DFT results

With r²SCAN on r²SCAN+rVV10 geometries, we obtain for a surface Mo atom (bonded to H and 10 Mo, and to As of the adsorbate; level with the adsorbate-free surface's top heavy atom) beside reacted AsH3 (split into As (on Mo) and 3 × H (on Mo)) on adsorbate-free Mo(110) (adsorbed at a surface density of 0.89 × 10¹⁴ per cm²) (remark: other products may be lower) an atoms-in-molecules (AIM) charge on Mo in the ground state of 0.25 e and a Bader charge on Mo in the core-hole state, including the charge of the hole of -0.22 e.